Q: What does optB88-vdW//r2SCAN+rVV10 give for the reaction MoCl5 → MoCl4* + Cl* at a full inhibitor layer of HCOOH (bound by HCOOH → CHO2* + ½ H2; 7.4 per nm²) on clean W(110) (surface cell area 1.48 nm²) (remark: not checked against measurements; from a constrained structure, not a true saddle; the inhibitors move aside, over an unknown barrier; the top may be a constrained point on the way into the layer)?
A: The ΔE‡ relative to the separated reactants is -0.61 eV and the ΔETS, inhibited minus uninhibited surface, each at its best site is 5.39 eV.

Q: What does HSE06 give for the complex formed by a substitutional Cu impurity at the Zn site and a Zn vacancy (CuZn–VZn) in ZnO (charge 0, spin 3/2, about C1 symmetry, nucleus: O with 1 Cu at 1.82 Å and 2 Zn at 1.95 Å, 1.82 Å from the atom with the most spin) (remark: sensitive to the k-mesh)?
A: The Fermi contact hyperfine coupling a_iso of ¹⁷O is -12.2 MHz, the ¹⁷O axial hyperfine parameter b with A∥ = a + 2b is -20.3 MHz, the CQ(¹⁷O) is -5.78 MHz, the electric field gradient asymmetry parameter is 0.60, the net unpaired spin inside the atomic Voronoi polyhedron is 0.437 electrons and the integrated s spin density inside the atomic PAW sphere is 0.008 electrons.

Task: estimate the r2SCAN ΔSCF on HSE06 geometries result for an O atom (bonded to 2 Si at 1.63 to 1.64 Å with an angle of 119°; 2.4 Å into the amorphous SiO2 from the SiO2/HfO2 interface nearest the channel's lower face) in a stack of Al-doped HfO2/SiO2 on Si(001) (remark: atoms' shifts narrowly missed their lab check; one small model of the interface).
Answer: O 1s core-electron binding-energy shift ΔEb against the interior average of the amorphous SiO2 on the top face of the channel 0.21 eV

Q: What does ωB97M-V/SMD//B3LYP-D4 give for the first transition state in the aqueous cleavage of the Si-N bond of Si(NH2)F2-NHSiH3 (a cluster model of silicon nitride) by H3PO4 (3 further explicit waters, etchant at 1 mol/L, associative path; at this point: Si-O forms) (remark: the vibrations don't confirm a saddle)?
A: The Wiberg bond index of the Si–N bond to the leaving group is 0.90, the IAO charge on the central Si atom is 2.01 e, the IAO charge q(N) of the leaving atom is -1.21 e and the WBI of the forming Si–O bond is 0.03.

Q: What does LAK on r2SCAN geometries give for an O atom (bonded to 2 In, 1 Ga and 1 Zn; 3.51 Å from the defect) at an O vacancy holding one H (charge +1; as H on metal; the missing O was bonded to 1 In, 1 Ga and 2 Zn; nearest metals Zn at 1.9 Å, Zn at 2.0 Å, Ga at 2.9 Å, Ga at 3.0 Å and In at 3.7 Å) in amorphous In-Ga-Zn-O (In:Ga:Zn = 4:2:3) (remark: such values missed their lab check; a learned potential made the glass; includes a lasting rearrangement of the glass)?
A: The C_Q(¹⁷O) is 2.57 MHz.

Q: What does ωB97M-V//r2SCAN+rVV10 give for an inhibitor layer of butyl(dimethylamino)dimethylsilane (bound by SiMe2(nBu)(NMe2) + H* → SiC6H15* + C2H7N) on amorphous HfO2 with 6.7 OH per nm² (1.19 nm² cell) (remark: r2SCAN+rVV10 missed its lab check on layers' densities and losses; one patch of a glass that a learned potential made)?
A: The incremental reaction energy per molecule from 0 to 0.8 molecules per nm² is -1.49 eV, the incremental reaction energy per molecule from 0.8 to 1.7 molecules per nm² is -1.28 eV, the incremental reaction energy per molecule from 1.7 to 2.5 molecules per nm² is -1.05 eV and the incremental reaction energy per molecule from 2.5 to 3.3 molecules per nm² is -0.43 eV.

Task: estimate the DD-PBE0 result for a water interstitial (H2O or 2 OH) in a-InGaZnO4 (quench rate 270 K ps⁻¹) (at a site beside a void where it rests at charge 0 as two hydroxyls, with O bonded to Ga at 1.97 Å, In at 2.31 Å, In at 2.33 Å, and O bonded to Ga at 1.94 Å, In at 2.22 Å, Fermi level at the conduction band minimum, against water vapour) (remark: a learned potential made the glass; not checked against measurements, and a related check on crystals missed; without dispersion; one site in one model).
Answer: defect formation energy, q = 0 -1.04 eV

Q: What does rev-vdW-DF2 give for an ordered monolayer of the amine C12H27N (R-NH2 → RNH2*, R = dodecyl) on bare (101) surface of anatase TiO2 (molecules packed at 2.58 per nm², 1 to a cell) (remark: this kind of calculation missed its lab check)?
A: The ML thickness (top atom of uncoated substrate to top atom of film, leaving out H) is 8.2 Å.

Q: What does RPBE on r2SCAN geometries give for vacancy-mediated Cu diffusion in tetragonal MoSi2 [I4/mmm] (Mo-site substitutional–vacancy pair, vacancy also on the Mo site) (remark: the same calculation in r2SCAN missed its lab check; may not be converged with the cell's size; an upper bound)?
A: The activation energy for diffusion with a frozen-in vacancy concentration is 5.59 eV.

Task: estimate the r²SCAN result for cubic RuAl [Pm-3m] (fully relaxed (112)[-1-11] shear deformation).
Answer: E_strain at shear strain γ = 1.4% 0.8 meV/atom, E_strain at shear strain γ = 3.5% 5.1 meV/atom, E_strain at shear strain γ = 7% 20.2 meV/atom, E_strain at shear strain γ = 10.5% 44.6 meV/atom, E_strain at shear strain γ = 14% 77.7 meV/atom and E_strain at shear strain γ = 17.5% 118.2 meV/atom

Q: What does r2SCAN+rVV10 give for ZrO2 with the monoclinic P21/c structure and 6.25% cationic substitution by Ge (on a (001) polar-phase template at +3% epitaxial strain, in its own energetically favored orientation, one Zr30Ge2O64 quasirandom configuration) (remark: not checked against measurements)?
A: The shortest axis of the pseudocubic unit cell is 5.082 Å, the length of the middle pseudocubic axis is 5.193 Å and the largest pseudocubic lattice parameter is 5.455 Å.

Q: What does ωB97M-V/C-PCM//B3LYP-D4 with no outer waters and a literature proton hydration energy give for the aqueous half-reaction [Fe(C2H3O2)(H2O)5]²⁺ + e⁻ ⇌ [Fe(C2H3O2)(H2O)5]⁺ (ligand, in any protonation state: acetate) (remark: the same calculation in ωB97M-V/SMD missed its lab check)?
A: The standard potential E° vs. SHE is 1.80 V.

Task: estimate the r2SCAN+rVV10 result for MeSH adsorbed on amorphous SiO2 with 4.1 Si-CH3 per nm² (0.69 intact molecules per nm²) (remark: one small patch, and a learned potential made the glass).
Answer: energy cost of deforming the surface to its adsorbed geometry 0.03 eV, E_def(adsorbate) 0.00 eV, interaction energy between the distorted adsorbate and distorted surface -0.49 eV, non-local van der Waals contribution to the adsorption energy -0.31 eV, adsorption-induced change in zero-point energy 0.05 eV and maximum harmonic frequency of the adsorbate 3158 1/cm

Q: What does LDA give for wurtzite GaN with Y on 8.33% of the cation sites ((0001) film at +2% biaxial strain, one quasi-random Ga44Y4N48 cell, single domain) (remark: the same calculation in r2SCAN+rVV10 missed its lab check)?
A: The d33,f along the film normal is 4.88 pm/V.

Task: estimate the HSE06 result for a regular Si atom (as a self-trapping site) near the interface of monoclinic HfO2(001) on amorphous SiO2 (0.6 Å into the amorphous SiO2 from interface 1, at a site bonded to 4 O) (remark: one site in one model; includes a wider rearrangement of the stack; the carrier is trapped on other atoms nearby; this method missed its lab check).
Answer: effective U for charge state -1 -0.92 eV

Task: estimate the r2SCAN-D4//ωB97X-D3(BJ) result for dissociative electron attachment to gas-phase Zr(O)H2 yielding H⁻ and Zr(O)H (remark: not checked against measurements).
Answer: thermochemical threshold at 0 K 2.17 eV